First-principles data

Q: What does rSCAN give for Nb2PtAu (P4/mmm)?
A: The computed band-gap energy is 0.00 eV.

Task: estimate the DFT (PBEsol) result for In₃SbSe₂ (No. 139) (+0.8% uniaxial strain along [110]).
Answer: computed band-gap energy 0.00 eV